## (110)-oriented RhPdZnGa surface in P4mm, 6.4 Å thin film
r2SCAN+rVV10 results
E_vac − EF: 4.79 eV

## (100)-oriented Ti2PtNi2 surface in P4/mbm, 10.1 Å thin film
DFT (r2SCAN) results
E_vac − EF: 3.95 eV

## BaMgAu2Zn, (100) film, about 9 Å thick, with Pd for the outermost Au
HISS results
E_vac − EF: 3.23 eV

## (11-20)-oriented FeIr2Pd surface in R-3m, 4.0 Å thin film
DFT (r2SCAN) results
E_vac − EF: 4.55 eV

## (11-20)-oriented MgScPd4Sn2 surface in R-3m, 9.1 Å thin film
DFT (r2SCAN) results
E_vac − EF: 4.09 eV

## (10-10)-oriented ScZr2N3 surface in P-3m1, 8.3 Å thin film
hybrid DFT (HSE06) results
E_vac − EF: 3.99 eV

## V3C in Pnma, (010) surface, 16.4 Å film
HISS results
E_vac − EF: 3.90 eV

## RuRhAlSi in F-43m, (110) surface, 8.3 Å film
HSE12s results
E_vac − EF: 4.87 eV

## (101)-oriented NbRh surface in P4/mmm, 6.8 Å thin film
DFT (r2SCAN) results
E_vac − EF: 4.60 eV

## UCuSb2 in P4/nmm, (101) surface, 11.7 Å film
rVV10 results
E_vac − EF: 4.55 eV

## Pt5Ni, (010) film, about 12 Å thick
vdW-DF2 results
E_vac − EF: 5.96 eV

## (100)-oriented La6ZnIn surface in I4/mmm, 7.9 Å thin film
hybrid DFT (HSE06) results
E_vac − EF: 2.90 eV